Compound, Symmetry, Functional, Result
triclinic TmPtScO₅, "P1, No. 1", r2SCAN meta-GGA, density 8.55 g/cc; signed distance to the hull of all other phases (positive above) 76 meV atom⁻¹
rhombohedral LiZnTiRuO₆, "R3, No. 146", r2SCAN+U, density 5.22 g/cc; signed distance to the hull of all other phases (positive above) 46 meV atom⁻¹
orthorhombic Zr₂CuSi, "Pmc2₁, No. 26", r2SCAN meta-GGA, density 6.36 g/cc; signed distance to the hull of all other phases (positive above) 47 meV atom⁻¹; cohesion energy 5.59 eV atom⁻¹; density of states at the Fermi level 0.78 per eV per atom
monoclinic Mg₃TiO₅, "C2, No. 5", r2SCAN meta-GGA, density 3.59 g/cc; signed distance to the hull of all other phases (positive above) 38 meV atom⁻¹; cohesion energy 5.75 eV atom⁻¹
tetragonal BaSnN₂, "P4/nmm, No. 129", r2SCAN meta-GGA, density 6.59 g/cc; cohesion energy 4.08 eV atom⁻¹
tetragonal RbFeO₂, "P4₂/ncm, No. 138", r2SCAN+U, density 3.89 g/cc; signed distance to the hull of all other phases (positive above) 96 meV atom⁻¹
Co2B2O3Se3, P-1, r2SCAN+rVV10, density 4.91 g/cc; signed distance to the hull of all other phases (positive above) 69 meV atom⁻¹; cohesion energy 5.32 eV atom⁻¹; density of states at the Fermi level 0.17 per eV per atom
monoclinic Nb₂SiO₇, "P2, No. 3", r2SCAN+rVV10, density 4.21 g/cc; signed distance to the hull of all other phases (positive above) 21 meV atom⁻¹; cohesion energy 6.78 eV atom⁻¹